Simulation summary

Within r²SCAN+rVV10//rev-vdW-DF2, the N2O adsorbate on Mo(110) precovered with acetylacetonate (acac) at an areal density of 2.3 nm⁻² (1.75 nm² cell, acac: acetylacetonate) (remark: the same calculation in rev-vdW-DF2 missed its lab check on clean surfaces; the layer rearranges into a higher form than its reference, and a lower one may exist; an adsorbed state may be short-lived; it may split as it lands; the layer has a lower arrangement that the search missed) is found to have an adsorption energy (negative if bound) of -3.08 eV.
The (Zr_{Si}–O_{i}) defect complex in α-quartz SiO2 (charge +1, spin 1/2, about C1 symmetry, nucleus: Zr with 6 O at 1.89 to 2.52 Å, part of the defect, 2.32 Å from the atom with the most spin) was studied in DD-PBE0 on HSE06 geometries (remark: the isotropic part is numerically unsure by about 3 MHz; the isotropic part lacks core polarization), where its isotropic ⁹¹Zr hyperfine coupling a equals 3.91 MHz.
the reaction Rh(EtCp)(cod)* → Rh(cyclo[CH2CH2CHCHCH2CHCHCH])(EtCp)* + H* on Rh(211) precovered with 7.9 NH per nm² (1.78 nm² cell, cod: 1,5-cyclooctadiene) was studied in optB88-vdW//rev-vdW-DF2 (remark: the same calculation in rev-vdW-DF2 missed its lab check on clean surfaces' barriers; any barrier to entering the layer is left out), where its energy of the transition state relative to the gas-phase reactant equals -0.07 eV.
Within harmonic transition-state theory on optB88-vdW//rev-vdW-DF2, the reaction Ni(CH3N(CH3)CH2CHN(CH3)CH3)Cl2* → NiCl2* + CH3N(CH3)CH2CHN(CH3)CH3* on Ni/Si-terminated NiSi(010) (axes b < a < c) (remark: the same calculation in rev-vdW-DF2 missed its lab check on barriers; further bonds break past the saddle) is found to have a log10 of the forward rate constant in s⁻¹ (200 °C) of 11.8, a log10 of the forward rate constant in s⁻¹ (300 °C) of 12.0, a log10 of the forward rate constant in s⁻¹ (400 °C) of 12.2 and a log10 of the backward rate constant in s⁻¹ (300 °C, per site at unit coverages) of 4.9.